Calculated properties

Task: estimate the DFT-r2SCAN result for L12 Pd₃Au.
Answer: B0 174 GPa